Calculated properties

diamond cubic Si [Fd-3m], interstitial Hf, charge 0, spin 1, about C3v symmetry, nucleus: Si with 4 Si at 2.31 to 2.46 Å and 1 Hf at 2.52 Å, 2.52 Å from the atom with the most spin, mean of 3 alike by HSE06 (remark: the ground state is unsure; sensitive to the k-mesh; the isotropic part lacks core polarization) => principal ²⁹Si hyperfine value (smallest in size) -9.97 MHz, principal ²⁹Si hyperfine value (middle in size) -10.9 MHz, principal ²⁹Si hyperfine value (largest in size) -14.0 MHz